When H_i in ZrRhSb (zirconium rhodium antimonide) [F-43m, cubic] is calculated with DD-RSH-CAM, the E(+/-) - E_VBM is 0.86 eV and the E_CBM - E(+/-) is 0.51 eV.
When a random alloy of Cu2ZnSi0.083Ge0.917Te4 [I-42m] is calculated with HSE, the calculated E_gap with SO coupling is 0.25 eV, the calculated minimum direct band gap is 0.57 eV and the calculated E_g bowing factor is 0.74 eV.
When a nearest-neighbor Y_Al–Y_Al pair in wurtzite aluminum nitride [P63mc, hexagonal] is calculated with r²SCAN, the E(+/0) - E_VBM is -0.17 eV and the E(0/-) - E_VBM is 4.86 eV.
We ran DD-RSH-CAM on Sn_In in Ag2InAlTe4 (silver indium aluminum telluride) [I-4, tetragonal] and found that its E(+/0) - E_VBM is 1.13 eV, its E_CBM - E(+/0) is 0.71 eV, its E(0/-) - E_VBM is 1.47 eV and its E_CBM - E(0/-) is 0.37 eV.
When the (110) surface of Zr3Te (zirconium telluride) [I-4, tetragonal] (Zr termination above Zr and Zr) is calculated with r²SCAN, the perpendicular relaxation of the outermost zirconium atoms away from the slab's central plane is -0.35 angstrom.
When Cl_O in orthorhombic lanthanum lutetium oxide (site 4c at 0.45 0.25 0.62, in the growth that favours it most) is calculated with r2SCAN with HSE06 band edges, the energy of formation for net charge +1 with the electron chemical potential at the VBM is -2.06 eV, the energy of formation for net charge 0 with the electron chemical potential at the VBM is 4.22 eV and the energy of formation for net charge -1 with the electron chemical potential at the VBM is 9.22 eV.
We ran r²SCAN on the (10-11) surface of CaGa2As2 (calcium gallium arsenide) [R-3m, rhombohedral] (Ga termination above As, from the bulk band edges) and found that its electron affinity is 3.04 eV.
When a single silicon impurity atom in filled beta-Mn-type Pd2Mo3N is calculated with r²SCAN (remark: it replaces Pd; with a chemical potential of -0.17 eV for the replaced atom), the solution energy referenced to the solute's elemental chemical potential is -1.58 eV.
When S_P in AgP15 (silver phosphide) [P-1, triclinic] (site 2i at 0.37 0.55 0.63) is calculated with HSE (remark: further charges may be stable), the E(+/-) - E_VBM is 1.33 eV and the E_CBM - E(+/-) is 0.32 eV.
When the (001) surface of WMo2O6 (tungsten molybdenum oxide) [P42/mnm, tetragonal] (Mo termination above 2 O) is calculated with r2SCAN+U, the surface formation energy is 1.61 J m-2.
We ran r2SCAN+rVV10 with HSE06 band edges on Ge_As in K3Ag3As2 (potassium silver arsenide) [R-3m, rhombohedral] (in the growth that favours it most) and found that its defect formation energy with E_F halfway between the VBM and CBM is 0.91 eV.
When N on O's site next to interstitial H in rhombohedral LaAlO3 [R-3c] is calculated with r²SCAN (remark: the host may rearrange around N_O–H_i(+2)), the E(4+/2+) - E_VBM is 0.10 eV and the E(2+/0) - E_VBM is 0.23 eV.